[rVV10] MgSnO2 [Aem2], neutral Mg vacancy, 32-atom cell, from the pure elements: defect formation energy = 4.54 eV
[MS1] tetragonal CaCo2Sn2 [I4/mmm], (100) facet, film 4.2 angstroms in thickness: E_vac − E_F = 3.88 eV
[DFT (r2SCAN)] rhombohedral Ni2AuSn4 [R-3m], (11-20) facet, film 4.2 angstroms in thickness: E_vac − E_F = 4.53 eV
[r2SCAN+D3(BJ)] trigonal K4Hf5O12 [P-3m1], neutral K vacancy (V_K) (site 2 of 2), 42-atom supercell, referenced to the pure elements: defect formation energy = 5.09 eV
[SOGGA11] cubic rubidium nickel fluoride: maximum spin magnetic moment on a single atom = 1.528 μ_B
[hybrid DFT (HSE06)] monoclinic MnBiSe2I [C2/m], Pb incorporated on the Bi sublattice (Pb_Bi), site fraction 1/6 (remark: not the ground state): calculated max. energy gap near E_F = 1.761 eV, total magnetic moment per cell = 29 μ_B, maximum spin magnetic moment on a single atom = 4.556 μ_B
[MACE-MPA-0 (machine-learned potential)] trigonal RbScS2O8 [P-3], neutral O vacancy (V_O) (4-fold site), 36-atom supercell, referenced to the pure elements: defect formation energy = 2.55 eV
[DFT (LDA)] IrS2O8 [C2/m] (remark: doubtful: the moment doesn't fit the electron count, so bands are partly filled on this k-mesh): calculated max. energy gap near E_F = 1.896 eV, calculated occupied-unoccupied gap = 0.000 eV
[SevenNet-l3i5 (machine-learned potential)] GaSbO4 [Pnc2]: V/N = 11.0 A^3/atom
[DFT (r2SCAN)] Hf4PdGa [P4/mcc], Ni substituting for Pd, 1 in 4: ΔE_sub = 0.48 eV
[HISS] orthorhombic TiMo [Pmmn], (100) facet, film 4.4 angstroms in thickness: calculated band gap E_g = 0.00 eV
[r2SCAN+D3(BJ)] Ga3Al2B3P8 [P222], Ge substituting for Ga (site 2 of 2), 1 in 6 (remark: doubtful): total magnetic moment per cell = 0.184 μ_B, maximum spin magnetic moment on a single atom = 0.018 μ_B